Computed values

Formula; Symmetry; System; Method; Result
InCdBiCl6; P312, No. 149; -; r2SCAN+SOC; computed smallest direct gap 2.277 eV
Y2BiO2; I4/mmm; -; LDA; density of states within about 0.2 eV of the Fermi level 0.117 states/eV per atom
27R-SiC; R3m, No. 160; -1.6% biaxial strain in the (0001) plane; r²SCAN; strain normal to the (0001) plane 0.296 %
RbTlAu2I4; I222; -; rev-vdW-DF2; "hole mass (harmonic mean over directions) 2.146 m_e; shear modulus (Hill average) 3.24 GPa; Young's modulus (Hill average) 8.95 GPa; Poisson's ratio (Hill average) 0.379; longitudinal speed of sound in a polycrystal 1.632 km/s; transverse speed of sound in a polycrystal 0.720 km/s"